Al_Zr defect near the interface between amorphous ZrO₂ and the amorphous Al₂O₃ beneath it, layer: amorphous ZrO₂, distance from interface 1: 4.7 Å, bonded atoms: 6 O; TASK (remark: one site in one model; shallow levels aren't counted); stable charge with the Fermi level at the VBM of amorphous ZrO2: 1 e; stable charge with the Fermi level at the CBM of amorphous ZrO2: -1 e